{"compound": "RbMnSeCl6", "space_group": "P1", "method": "r2SCAN+U+rVV10", "electron density of states mass [m_e]": 4.3, "effective density of conduction states at 300 K [per cm³]": 2.2e+20, "distance to the next conduction band of its spin [eV]": 2.03, "distance to the conduction bottom of the other spin [eV]": 1.77, "hole mass [m_e]": 4.5, "hole density of states mass [m_e]": 6.2}
{"compound": "Li4 Pu3 Se8 U1", "space_group": "No. 166", "method": "r2SCAN", "energy of formation [eV per atom]": -1.72}